DFT results

PET-OMAD-S (machine-learned potential) gives AlAu2Cd (Cm) a mean atomic volume of 17.4 Å³/atom.
r²SCAN+SOC gives YSrSi (I4/mmm) a ΔHf of -0.53 eV per atom.